According to DFT-r2SCAN, monoclinic MnBPb (space group P21/m, no. 11) has a Pb-site bond distance averaged over the first neighbor shell of 3.060 Å.

According to DFT-PBEsol, monoclinic SnPb5S3Te3 (space group Cm, no. 8) has a Pb-site bond distance averaged over the first neighbor shell of 3.057 Å.